Calculations on ScC2 (space group P6/mmm) with MACE-MPA-0 (machine-learned potential) (remark: doubtful: it relaxed to a cell whose proportions differ from the given one's by over 8%) yield an enthalpy of formation of 0.21 eV atom⁻¹.
With SCAN, we obtain for ZnGeSe2 (space group R-3m) (remark: doubtful: it includes the strain energy of another functional's geometry) an enthalpy of formation of -0.30 eV atom⁻¹.
Calculations on Zr3Ti2Ge3 (space group P63/mcm) with PBEsol yield an enthalpy of formation of -0.89 eV atom⁻¹.
With PBE, we obtain for K6RhCrF12 (space group R-3m) an enthalpy of formation of -2.58 eV atom⁻¹.
With PBE, we obtain for InGa5P6 (space group Cm) an enthalpy of formation of -0.37 eV atom⁻¹.
With LDA, we obtain for Mg6PAs3 (space group R-3m) (remark: doubtful: it includes the strain energy of another functional's geometry) an enthalpy of formation of -0.47 eV atom⁻¹.
Calculations on Fe3C4 (space group Fd-3m) with PBE (remark: doubtful: it includes the strain energy of another functional's geometry) yield an enthalpy of formation of 1.10 eV atom⁻¹.
With r2SCAN+D3(BJ), we obtain for ordered Tl2CTe0.5Se0.5 (space group R3m) an enthalpy of formation of 0.79 eV atom⁻¹.